Computed values

1. IrZnGe2 (#63), 193Ir Mössbauer spectrum: DFT-r2SCAN isomer shift against Ir metal (Ir) 0.09 mm/s